Computed values

Formula  Symmetry  System  Functional  Remark  Result
SrMg4  I4/m  (110) surface, 15.2 Å film  DFT-HSE06  -  density of states within about 0.2 eV of the Fermi level 0.495 states/eV per atom
intermetallic CrMnAl2  -  (110) film, ca. 10 Å thick, outermost aluminum exchanged for cadmium  DFT-HSE06  -  density of states within about 0.2 eV of the Fermi level 0.402 states/eV per atom
intermetallic LaFe  R-3m, #166  (11-20)-oriented surface, 7.9 Å thin film  DFT-r2SCAN  -  density of states within about 0.2 eV of the Fermi level 0.884 states/eV per atom; spin polarisation near the Fermi level -18.66 %; largest spin moment on one atom 2.687 μB
silver copper antimonide (AgCuSb)  I4/mmm, #139  (100)-oriented surface, 8.3 Å thin film  BEEF-vdW  -  density of states within about 0.2 eV of the Fermi level 0.405 states/eV per atom
Cu2SiSe3  Imm2  (010) surface, 11.5 Å film  vdW-DF3-opt1  -  density of states within about 0.2 eV of the Fermi level 0.077 states/eV per atom
intermetallic Au2In3  P6_3/mmc, #194  (0001)-oriented surface, 13.2 Å thin film  DFT-PBEsol  doubtful  density of states within about 0.2 eV of the Fermi level 0.385 states/eV per atom
intermetallic TaZn8  I4/mmm, #139  (100)-oriented surface, 12.3 Å thin film  r2SCAN+SOC  -  density of states within about 0.2 eV of the Fermi level 0.356 states/eV per atom
intermetallic Ca2Ni2Zn  Immm, #71  (100)-oriented surface, 4.1 Å thin film  r2SCAN+rVV10  -  density of states within about 0.2 eV of the Fermi level 0.511 states/eV per atom
intermetallic Pt7Ga2Sn  I4/mmm, #139  (100)-oriented surface, 6.1 Å thin film  DFT-HSE06  -  density of states within about 0.2 eV of the Fermi level 0.349 states/eV per atom
intermetallic Ti7Nb3  -  (100) film, ~13 Å thick, indexed on the ordered crystal's axes, outermost Ti replaced by Zr  DFT-PBEsol  -  density of states within about 0.2 eV of the Fermi level 1.568 states/eV per atom
intermetallic Ca2HfIr3  P6_3/mmc, #194  (10-10)-oriented surface, 4.9 Å thin film  vdW-DF-C09  -  density of states within about 0.2 eV of the Fermi level 0.782 states/eV per atom
intermetallic CaSc4Pd5  P4/mmm, #123  (110)-oriented surface, 9.4 Å thin film  HSE12s  -  density of states within about 0.2 eV of the Fermi level 0.535 states/eV per atom
BaRhGe3  I4mm  -  DFT (LDA)  -  density of states within about 0.2 eV of the Fermi level 0.388 states/eV per atom
tantalum palladium telluride (TaPdTe2)  P2_1/c, #14  sheet, 2 monolayers  DFT (LDA)  doubtful  density of states within about 0.2 eV of the Fermi level 0.458 states/eV per atom
intermetallic Ti3Rh  Cmcm, #63  -  rev-vdW-DF2  -  density of states within about 0.2 eV of the Fermi level 1.003 states/eV per atom
full-Heusler HfPd2Sn  -  (110)-oriented surface, 6.9 Å thin film  optB88-vdW  -  density of states within about 0.2 eV of the Fermi level 0.774 states/eV per atom